formula; symmetry; case; measured; theory; remark; result
Mo2NbTa; Fm-3m, No. 225; under biaxial strain of -3% in the (001) plane; -; GGA-PBEsol; -; "ρ_calc 12.30 g/cc; mean distance to the closest neighbouring atom 2.735 angstrom; shortest center-to-vertex distance in the Ta coordination polyhedron 2.735 angstrom; largest Ta–ligand distance in the first coordination shell 2.735 angstrom; out-of-plane strain normal to (001) 2.671 %"
theta-tantalum nitride; -; -; -; GGA-PBEsol; -; average DOS within approximately ±0.2 eV of the Fermi level 0.033 states/eV per atom
CdTeMoO6; P-421m; +1% biaxial strain in the (001) plane; unstrained CdTeMoO6 (tetragonal, P-421m): band gap = 3.59 eV; PBE+D3(BJ); -; theoretical direct gap Eg,dir 3.254 eV
Li2MnO8Ta3; R3m, No. 160; uniaxial strain ε = +3% along [0001]; -; SevenNet-l3i5 (machine-learned potential); -; "elastic strain energy 2.932 meV per atom; σ_uniaxial (tensile > 0) 2.649 GPa"
RuV3O8; Cmmm; -; -; GGA-PBE; doubtful; "average DOS within approximately ±0.4 eV of the Fermi level 0.543 states/eV per atom; spin polarisation of the electronic states near the Fermi level 52.19 %; maximum site-projected spin moment 0.643 μ_B"
As3C2Zr5; R-3m, No. 166; -; -; DFT-LDA; -; average DOS within approximately ±0.2 eV of the Fermi level 0.312 states/eV per atom
zinc-blende MnN; F-43m; -; -; AM05; -; cell volume per atom 9.3 Å^3/atom
Al3P2As; P3m1; -; -; GGA-PBEsol; -; total (electronic + ionic) dielectric constant 10.8
BiMn2SbO6; R3; no spin; -; GGA-PBE; -; E − EFM (FM-initialized reference) 1260 meV per Mn atom
PbSi6Sn; P-42m, No. 111; -; -; GGA-PBE; -; bulk modulus B0 66 GPa
BaHg2As2; I4/mmm; -1.2% uniaxial strain along [110]; -; LAK; -; average DOS within approximately ±0.2 eV of the Fermi level 0.294 states/eV per atom
Al3AsSb2; Imm2, No. 44; under biaxial strain of -3% in the (001) plane; -; GGA-PBE; without LO-TO splitting; ω_max(Γ) 346 1/cm
Al2BN3; P3m1, No. 156; -; -; GGA-PBEsol; -; "Voigt–Reuss–Hill shear modulus 111.7 GPa; Young's modulus (Voigt–Reuss–Hill average) 288.7 GPa; single-crystal elastic constant C11 368.9 GPa; single-crystal elastic constant C12 193.2 GPa; single-crystal elastic constant C13 95.71 GPa"
AlHf; P4/mmm, No. 123; keeping the TiAl lattice; -; r²SCAN; -; "single-crystal elastic constant C13 153.5 GPa; single-crystal elastic constant C33 262.3 GPa; single-crystal elastic constant C44 162.6 GPa; Voigt-Reuss-Hill Poisson ratio ν_VRH 0.294; aggregate compressional wave velocity VP 5.502 km s⁻¹; speed of sound (shear waves, polycrystal) 2.971 km s⁻¹"
HgMg6Te7; R3m, No. 160; keeping the Cd6HgTe7 lattice; -; DFT-LDA; -; reciprocal of the direction-averaged inverse hole effective mass 0.264 mₑ
C4Hf3OSc2; R3m, No. 160; -; -; MACE-MPA-0 (machine-learned potential); without LO-TO splitting; ω_max(Γ) 645 1/cm